Simulation summary

| Compound | Symmetry | Case | Theory | Result |
|---|---|---|---|---|
| SrRh₂Ga₂ | P4/nmm | (100) face, d_slab = 8.7 Å | PBEsol | surface energy per unit area 1.27 J m⁻² |
| Mo₂CoNiSi₂ | R3m | (112̄0) face, d_slab = 3.9 Å | r2SCAN | work function Φ 4.70 eV |